calcium titanate-type Al2MgO4 was studied in r2SCAN, where its Debye temperature ΘD from the average sound velocity equals 952.0 K. Experiment gives Al2MgO4 (spinel, Fd-3m) a Debye temperature of 884 K (from elastic constants).
CoRu7 (Fm-3m) was studied in r2SCAN (remark: doubtful), where its Debye temperature ΘD from the average sound velocity equals 570.4 K.
Co4Ta3Ge2Si2 (Immm) (at the lattice parameters of Zr3Co4Ge2Si2) was studied in r2SCAN, where its Debye temperature ΘD from the average sound velocity equals 408.3 K.
Within PBEsol, Mg3ZnSe2Te2 (Pmm2) is found to have a Debye temperature ΘD from the average sound velocity of 212.4 K.
Within PET-OMat-S (machine-learned potential), In2Al3As3Sb2 (Imm2) is found to have a Debye temperature ΘD from the average sound velocity of 265.2 K.
Within SevenNet-l3i5+D3(BJ) (machine-learned potential), InAl5PAs5 (Pmm2) is found to have a Debye temperature ΘD from the average sound velocity of 324.2 K.
Within PET-OMat-S (machine-learned potential), SnK2I6 (P2_1/c) is found to have a Debye temperature ΘD from the average sound velocity of 65.01 K.
SnCaS2 (P4/mmm) was studied in r2SCAN, where its Debye temperature ΘD from the average sound velocity equals 340.9 K.
SnNiRe (F-43m) (at the lattice parameters of MnNiSn) was studied in PBEsol, where its Debye temperature ΘD from the average sound velocity equals 281.8 K.
Within HSE06, HfAg2MgSe4 (I-4) is found to have a Debye temperature ΘD from the average sound velocity of 159.8 K.
BeZn2Te2Se (Cm) was studied in r2SCAN, where its Debye temperature ΘD from the average sound velocity equals 271.0 K.
MgSiO3 perovskite was studied in PBEsol, where its Debye temperature ΘD from the average sound velocity equals 1047 K. Experimentally, it has a Debye temperature of 1094 K (perovskite, 298 K, from elastic constants, sound velocities).
Within r2SCAN, ScB4N5 (I-4) is found to have a Debye temperature ΘD from the average sound velocity of 1105 K.
InAgSiSe4 (I-4) was studied in PBEsol, where its Debye temperature ΘD from the average sound velocity equals 214.2 K.
Within PBEsol, Ti3MoGa2 (Cmmm) is found to have a Debye temperature ΘD from the average sound velocity of 426.4 K.
NbAlO4 (Cmcm) was studied in PBEsol, where its Debye temperature ΘD from the average sound velocity equals 500.5 K.
In6AsSb5 (Pmm2) was studied in PBEsol, where its Debye temperature ΘD from the average sound velocity equals 197.8 K.
RbCsBr2I4 (R-3m) was studied in r2SCAN, where its Debye temperature ΘD from the average sound velocity equals 87.32 K.
Within PBEsol, RaAgSH (P4/nmm) is found to have a Debye temperature ΘD from the average sound velocity of 216.3 K.
CdCs2ClI3 (Immm) was studied in PBEsol, where its Debye temperature ΘD from the average sound velocity equals 97.90 K.
Within r2SCAN, Yb2O2Te (P-3m1) (at a pressure of 3 GPa) is found to have a Debye temperature ΘD from the average sound velocity of 351.9 K.
Co2FeSi (Fm-3m) was studied in PBEsol, where its Debye temperature ΘD from the average sound velocity equals 488.0 K.
Within PBEsol, HgK2Rb2P2 (R-3m) is found to have a Debye temperature ΘD from the average sound velocity of 158.3 K.
Within r2SCAN, SnBePSb (Cc) is found to have a Debye temperature ΘD from the average sound velocity of 341.4 K.